Hg3ZnS2Se2 (space group #156) by PET-MAD-S 1.6 (machine-learned potential) => formation energy -0.4 eV per atom
TiMn2Cd (space group #123) by TM (remark: doubtful: it includes the strain energy of another functional's geometry) => formation energy 0.1 eV per atom